According to rev-vdW-DF2, TaCp(NH)(CO) adsorbed on N-terminated ε-TaN(10-11) has a d_min(Ta–N), adsorbate Ta to surface N of 2.19 Å, a d_min(Ta_ads-Ta_surf) of 2.88 Å, a d_min(C–Ta), adsorbate C to surface Ta of 2.21 Å, a d_min(O–Ta), adsorbate O to surface Ta of 2.06 Å, a d_min(N–Ta), adsorbate N to surface Ta of 2.15 Å and a r_max(Ta–C), adsorbate-internal bonds of 2.43 Å.